Computed values

Calculations on In4N3As in Pm with GFN1-xTB (tight binding) yield a lowest optical phonon at the zone centre (negative if imaginary) of 18.18 cm⁻¹.
With PET-OMAD-S (machine-learned potential), we obtain for Mg2SiGeSe6 in R3, rhombohedral a lowest optical phonon at the zone centre (negative if imaginary) of 91.69 cm⁻¹.